Simulation summary

compound; case; method; density of states within about 0.2 eV of the Fermi energy [states/eV per atom]
intermetallic InSn5; slab cut parallel to the (010) plane, approximately 14 Å in thickness, {110}-oriented in the parent tetragonal frame, silicon in place of the outermost tin; PBEsol; 0.467